DFT results

According to r2SCAN, an O atom (bonded to 4 In; 3.65 Å from the defect) (the lower in shift of 2 such) at interstitial H (charge -1; as a hydroxyl; nearest metals In at 2.5 Å, In at 2.6 Å, In at 2.6 Å, In at 2.7 Å and In at 3.0 Å) in amorphous In₂O₃ (remark: not checked against measurements; a learned potential made the glass; it may ionize in a larger cell; metals trap two of the electrons, and in HSE06 such forms are almost never as stable as charge +1; includes a lasting rearrangement of the glass; without the cell's charged background, about 0.2 eV higher per unit of positive charge; with the core hole its sign may differ) has a ΔE_B(O 1s, initial state) with respect to the pristine-film O average of 0.16 eV and an O 1s binding energy shift without final-state effects, relative to the same atom in the absence of the defect of 0.11 eV. According to r2SCAN, an O atom (bonded to 3 In and 1 Zn; 3.89 Å from the defect) at interstitial H (charge -1; as H on metal; nearest metals Zn at 1.7 Å, In at 1.8 Å, Zn at 2.8 Å, Ga at 3.1 Å and In at 3.2 Å) in amorphous In-Ga-Zn oxide (In:Ga:Zn = 3:1:1) (remark: not checked against measurements; a learned potential made the glass; usually not the lowest form at this charge; without the cell's charged background, about 0.2 eV higher per unit of positive charge; with the core hole its sign may differ) has a ΔE_B(O 1s, initial state) with respect to the pristine-film O average of -0.24 eV and an O 1s binding energy shift without final-state effects, relative to the same atom in the absence of the defect of -0.13 eV. According to r2SCAN, an O atom (bonded to 2 In and 1 Zn; 2.96 Å from the defect) at interstitial H (charge +1; as a hydroxyl; nearest metals In at 2.5 Å, In at 2.6 Å, In at 2.7 Å, In at 2.8 Å and Zn at 2.9 Å) in amorphous In-Zn oxide (In:Zn = 5:1) (remark: not checked against measurements; a learned potential made the glass; without the cell's charged background, about 0.2 eV higher per unit of positive charge; with the core hole its sign may differ) has a ΔE_B(O 1s, initial state) with respect to the pristine-film O average of -0.52 eV and an O 1s binding energy shift without final-state effects, relative to the same atom in the absence of the defect of -0.03 eV. At the r2SCAN level, an O atom (bonded to 2 Ga and 1 Zn; 3.75 Å from the defect) at an O vacancy with one H 2.2 Å away (charge -1; as H on metal; the missing O was bonded to 1 Ga and 3 Zn; the metals nearest to the vacant site are Zn at 1.5 Å, Zn at 1.9 Å, Zn at 2.1 Å, Ga at 2.3 Å and Ga at 3.4 Å) in amorphous gallium zinc oxide with an atomic Ga:Zn ratio of 1:1 (remark: not checked against measurements; a learned potential made the glass; the structure isn't a minimum in HSE06; metals trap two of the electrons; without the cell's charged background, about 0.2 eV higher per unit of positive charge; with the core hole its sign may differ) shows a ΔE_B(O 1s, initial state) with respect to the pristine-film O average of -0.12 eV and an O 1s binding energy shift without final-state effects, relative to the same atom in the absence of the defect of -0.16 eV.